Computed values

clean copper (111) surface, reaction Hf(NMe2)4 → Hf(NMe2)3* + NMe2* (Hf(NMe2)4 = tetrakis(dimethylamido)hafnium) at a full inhibitor layer of diethyl sulfide (bound by Et2S → C4H9S* + ½ H2; 2.7 per nm²), 1.48 nm² supercell, gas pressure 10 Pa | transition-state theory on r2SCAN+rVV10 (remark: not checked against measurements; a product has no bond to the surface, and might desorb; from a constrained structure, not a true saddle; the inhibitors move aside, over an unknown barrier; the product can fall back, so it assumes a further step that takes 1 s; with estimated vibrations) | log10(net TOF / s⁻¹) at 150 °C, without competing reactions -20.6 | log10(net TOF / s⁻¹) at 250 °C, without competing reactions -20.2 | log10(net TOF / s⁻¹) at 350 °C, without competing reactions -19.9
a-Si₃N₄ surface bearing 4.3 NH₂ groups and 4.3 NH groups per nm², reaction N-H* + HfCl4 → N-HfCl3* + HCl at a full inhibitor layer of butanoic acid (bound by nPrCOOH + NH2* → C4H7O2* + NH3; 4.3 per nm²), less one molecule per cell,, 1.16 nm² supercell, gas pressure 10 Pa | transition-state theory on r2SCAN+rVV10 (remark: not checked against measurements; its edge-sharing tetrahedra may be unusually reactive; one patch of a glass that a learned potential made; the slab has a lower form; with estimated vibrations) | log10(net TOF / s⁻¹) at 150 °C, without competing reactions -6.3 | log10(net TOF / s⁻¹) at 250 °C, without competing reactions -2.6 | log10(net TOF / s⁻¹) at 350 °C, without competing reactions -1.5
TiN(111) covered by a complete O layer continuing the N sublattice, with H on one third of the O atoms, reaction pyridine → C5H4N* + H* (by C-H scission), 0.93 nm² supercell, gas pressure 10 Pa | transition-state theory on r2SCAN+rVV10 (remark: this method missed its lab check on sticking probabilities; from a constrained structure, not a true saddle; with estimated vibrations) | log10(net TOF / s⁻¹) at 150 °C, without competing reactions -35.5 | log10(net TOF / s⁻¹) at 250 °C, without competing reactions -28.7 | log10(net TOF / s⁻¹) at 350 °C, without competing reactions -24.1 | log10(net TOF / s⁻¹) at 450 °C, without competing reactions -21.1
amorphous SiO₂ with 4.1 OH/nm², reaction O-H* + Ti(NMe2)4 → O-Ti(NMe2)3* + HNMe2 (Ti(NMe2)4 = tetrakis(dimethylamido)titanium) at a full inhibitor layer of bis(dimethylamino)dimethylsilane (bound by SiMe2(NMe2)2 + H* → SiC4H12N* + C2H7N; 2.1 per nm²), less one molecule per cell,, 1.45 nm² supercell, gas pressure 10 Pa | transition-state theory on ωB97M-V//r2SCAN+rVV10 (remark: not checked against measurements; one patch of a glass that a learned potential made; the reference layer relaxed to a lower form; the slab has a lower form; with estimated vibrations) | log10(net TOF / s⁻¹) at 150 °C, without competing reactions 4.2 | log10(net TOF / s⁻¹) at 250 °C, without competing reactions 3.4 | log10(net TOF / s⁻¹) at 350 °C, without competing reactions 2.5
clean ruthenium (0001) surface, reaction MoOF4 → MoOF3* + F*, 1.01 nm² supercell, gas pressure 10 Pa | transition-state theory on rev-vdW-DF2//r2SCAN+rVV10 (remark: this method missed its lab check on sticking probabilities; a higher saddle may lie on the way; the adsorbed molecule has a nearly broken bond; the product can fall back, so it assumes a further step that takes 1 s) | log10(net TOF / s⁻¹) at 150 °C, without competing reactions 2.7 | log10(net TOF / s⁻¹) at 250 °C, without competing reactions 2.3 | log10(net TOF / s⁻¹) at 350 °C, without competing reactions 1.9 | log10(net TOF / s⁻¹) at 450 °C, without competing reactions 0.6
amorphous Ta₂O₅ with 4.7 OH/nm², reaction [C6H6N]* + MoCl5 → Cl* + [C6H6N]MoCl4* at a full inhibitor layer of aniline (bound by aniline + OH* → C6H6N* + H2O; 3.9 per nm²), 1.27 nm² supercell, gas pressure 10 Pa | transition-state theory on optB88-vdW//r2SCAN+rVV10 (remark: not checked against measurements; from a constrained structure, not a true saddle; in the adsorbed product the ligand only bridges to the surface; its electronic state is in doubt; one patch of a glass that a learned potential made; the adsorbed precursor is ionized, so this holds only at about one per cell; the product can fall back, so it assumes a further step that takes 1 s; the slab has a lower form; the top may be a constrained point on the way into the layer; with estimated vibrations) | log10(net TOF / s⁻¹) at 250 °C, without competing reactions -8.7 | log10(net TOF / s⁻¹) at 400 °C, without competing reactions -9.7 | log10(net TOF / s⁻¹) at 550 °C, without competing reactions -10.3
clean tungsten (110) surface, reaction [C2H3O2]* + WCl5 → Cl* + [C2H3O2]WCl4* at a full inhibitor layer of acetic acid (bound by AcOH → C2H3O2* + ½ H2; 7.4 per nm²), less one molecule per cell,, 1.48 nm² supercell, gas pressure 10 Pa | transition-state theory on rev-vdW-DF2//r2SCAN+rVV10 (remark: not checked against measurements; a structure isn't fully relaxed; an upper limit; each molecule is taken to wait as the bound ion; from a constrained structure, not a true saddle; the adsorbed precursor is ionized, so this holds only at about one per cell; the final products' energy is unknown; the true top may be higher; with estimated vibrations) | log10(net TOF / s⁻¹) at 250 °C, without competing reactions -12.3 | log10(net TOF / s⁻¹) at 400 °C, without competing reactions -9.7 | log10(net TOF / s⁻¹) at 550 °C, without competing reactions -8.0
amorphous Al₂O₃ with 7.2 OH/nm², reaction [C6H4N3]* + MoCl5 → Cl* + [C6H4N3]MoCl4 at a full inhibitor layer of benzotriazole (bound by benzotriazole + OH* → C6H4N3* + H2O; 3.6 per nm²), less one molecule per cell,, 1.11 nm² supercell, gas pressure 10 Pa | transition-state theory on optB88-vdW//r2SCAN+rVV10 (remark: not checked against measurements; from a constrained structure, not a true saddle; one patch of a glass that a learned potential made; the slab has a lower form; the true top may be higher; with estimated vibrations) | log10(net TOF / s⁻¹) at 250 °C, without competing reactions -2.6 | log10(net TOF / s⁻¹) at 400 °C, without competing reactions -1.6 | log10(net TOF / s⁻¹) at 550 °C, without competing reactions -1.6
silicon (100) surface, 2×1 dimer reconstruction, with one hydrogen atom on each dimer atom, reaction Si-H* + Si(nPr)(OMe)3 → Si-OMe* + SiH(nPr)(OMe)2 (Si(nPr)(OMe)3 = trimethoxy(propyl)silane), 1.18 nm² supercell, gas pressure 10 Pa | transition-state theory on HSE06-D3(BJ)//r2SCAN+rVV10 (remark: r2SCAN+rVV10 missed its lab check on sticking probabilities) | log10(net TOF / s⁻¹) at 150 °C, without competing reactions -13.0 | log10(net TOF / s⁻¹) at 250 °C, without competing reactions -11.3 | log10(net TOF / s⁻¹) at 350 °C, without competing reactions -10.2 | log10(net TOF / s⁻¹) at 450 °C, without competing reactions -9.3
amorphous HfO2 with 6.7 OH per nm², reaction O-H* + SiMe(NMe2)3 → O-SiMe(NMe2)2* + HNMe2 (SiMe(NMe2)3 = tris(dimethylamino)(methyl)silane), 1.19 nm² cell, gas at 10 Pa | transition-state theory on r2SCAN+rVV10 (remark: this method missed its lab check on sticking probabilities; one patch of a glass that a learned potential made) | log10(net TOF / s⁻¹) at 150 °C, without competing reactions -4.0 | log10(net TOF / s⁻¹) at 250 °C, without competing reactions -4.1 | log10(net TOF / s⁻¹) at 350 °C, without competing reactions -4.1 | log10(net TOF / s⁻¹) at 450 °C, without competing reactions -4.1
hydroxylated m-ZrO₂(1̄11) with 4.5 bridging OH/nm², reaction C6H11* + H2O → C6H12O + H* at a full inhibitor layer of 3-hexyne (bound by hexyne + H* → C6H11*; 3.0 per nm²), 1.33 nm² supercell, gas pressure 10 Pa | transition-state theory on ωB97M-V//r2SCAN+rVV10 (remark: r2SCAN+rVV10 missed its lab check on layers' densities and losses; a higher saddle may lie on the way; with estimated vibrations) | log10(net TOF / s⁻¹) at 150 °C, without competing reactions -21.0 | log10(net TOF / s⁻¹) at 250 °C, without competing reactions -15.8 | log10(net TOF / s⁻¹) at 350 °C, without competing reactions -13.1 | log10(net TOF / s⁻¹) at 450 °C, without competing reactions -11.2
OH-terminated wz-CoO(0001), 5.7 bridge-bonded OH per nm², a model for cobalt's native oxide, reaction HfCl4 → HfCl4* (between the inhibitors) at a full inhibitor layer of aniline (bound by aniline + OH* → C6H6N* + H2O; 3.6 per nm²), 1.40 nm² supercell, gas pressure 10 Pa | transition-state theory on optB88-vdW//r2SCAN+rVV10 (remark: not checked against measurements; a lower path may exist; from a constrained structure, not a true saddle; the top may be a constrained point on the way into the layer; this method nearly closes the oxide's gap; with estimated vibrations) | log10(net TOF / s⁻¹) at 150 °C, without competing reactions -8.7 | log10(net TOF / s⁻¹) at 250 °C, without competing reactions -4.5 | log10(net TOF / s⁻¹) at 350 °C, without competing reactions -1.9
clean molybdenum (110) surface, reaction MoO2Cl2 → MoO2Cl* + Cl* at a full inhibitor layer of butanoic acid (bound by nPrCOOH → C4H7O* + O* + ½ H2; 3.9 per nm²), 1.54 nm² supercell, gas pressure 10 Pa | transition-state theory on r2SCAN+rVV10 (remark: not checked against measurements; a lower path may exist; from a constrained structure, not a true saddle; the inhibitors move aside, over an unknown barrier; the product can fall back, so it assumes a further step that takes 1 s; the top may be a constrained point on the way into the layer; with estimated vibrations) | log10(net TOF / s⁻¹) at 250 °C, without competing reactions -1.0 | log10(net TOF / s⁻¹) at 400 °C, without competing reactions -4.0 | log10(net TOF / s⁻¹) at 550 °C, without competing reactions -5.8